DFT results

Ru(0001) (clean surface), full inhibitor layer of butyl(dimethylamino)dimethylsilane (bound by SiMe2(nBu)(NMe2) → SiC8H20N* + ½ H2), grafting density 1.9 molecules/nm², 1.57 nm² simulation cell by r²SCAN+rVV10 (remark: this method missed its lab check on layers' densities and losses) => mean per-molecule reaction energy (ΔE) -1.54 eV, ΔE_rxn for re-adsorbing the most weakly bound molecule -1.21 eV